Computed values

formula	space group	system	method	result
Mg2ScTaO6	R3	(11-20) surface, against: GaAs	r2SCAN	semilocal ionisation energy 7.40 eV; semilocal electron affinity 2.47 eV
Zn2PCl	I-42d	Li on Zn's site	derived from HSE06, and from the study of a defect (r2SCAN, against HSE06's band edges)	distance of the dopant's acceptor level from the nearer band edge 1.22 eV
lithium magnesium zinc phosphide (Li2MgZnP2)	I-42d	-	r2SCAN	calculated least direct gap 1.71 eV
AgAlSi2As4	I-4	-	r2SCAN	bulk modulus 76 GPa
beryllium titanium nitride (Be5TiN4)	Pbcm	-	HSE06	calculated band gap 1.40 eV
ThFe5 intermetallic	P6/mmm	(30-31) slab	r2SCAN	work function 3.62 eV
SrHf2(CN2)5	Pmmm	-	r2SCAN	net magnetic moment 0.00 μB/atom
W2Cr3Ga intermetallic	P63/mmc	-	revTPSS	volume 13.0 Å³/atom